Computed values

Formula & Symmetry & Functional & Remark & Formation energy [eV per atom] \\
\hline
K2PtF4Cl2 & I4/mmm & DFT-r2SCAN & - & -2.0 \\
CaMgC4 & Cmmm & DFT-PBEsol & - & 0.3 \\
CsAlSi & P63/mmc & vdW-DF3-opt2 & - & -0.1 \\
AlIn3AsSb3 & Cm & DFT-PBEsol & - & -0.1 \\
KLiS & P63/mmc & DFT (LDA) & - & -1.4 \\
Li2TiTeO6 & R3 & DFT-PBEsol & - & -2.1 \\
RePt8 & I4/mmm & DFT-HSE06 & - & -0.1 \\
Cs5CuSbAs & R3m & DFT-HSE06 & - & -0.4 \\
NaHHfF6 & P1 & DFT-PBEsol & - & -3.1 \\
Mg2AuAg & Fm-3m & r²SCAN-L & - & -0.4 \\
HfTiMnIr & P4mm & DFT-PBEsol & - & -0.6 \\
NbMo5 & Cmmm & RPA@r²SCAN & - & -0.1 \\
KIrS2 & P-3m1 & AM05 & - & -0.7 \\
MgGeZn3O5 & Imm2 & SevenNet-l3i5 (machine-learned potential) & - & -1.5 \\
SrMgHgN2 & I4mm & MACE-MPA-0 (machine-learned potential) & - & -0.2 \\
ZrIrCoAl & F-43m & rev-vdW-DF2 & - & -0.8 \\
Bi2AsPSe8 & P1 & vdW-DF3-opt2 & - & -0.1 \\
ZnAlBSe4 & I-4 & DFT-PBEsol & - & -0.5 \\
LaScPd2Ga2 & P-3m1 & DFT-r2SCAN & - & -0.9 \\
Cd4SbAsBr2 & I-4 & DFT-HSE06 & - & -0.5 \\
Zr3AgZn2 & P4mm & DFT (LDA) & doubtful: it relaxed to a cell whose proportions differ from the given one's by over 8% & -0.2 \\
ZrCu2Sn & Fm-3m & mBEEF & - & -0.2 \\
MgPtO3 & Cmcm & DFT-r2SCAN & - & -1.5 \\
Pt7Au & Fm-3m & DFT-r2SCAN & - & 0.0 \\